Crystal & Space group & Functional & Remark & Excess enthalpy over a mechanical mixture of Pnma CsPbBr$_{3}$ and Pnma RbPbBr$_{3}$ [meV per atom] \\
\hline
cesium rubidium lead bromide CsRb$_{3}$Pb$_{4}$Br$_{12}$ & Pm & HSE06 hybrid DFT & doubtful: it includes the strain energy of another functional's geometry & 0.049 \\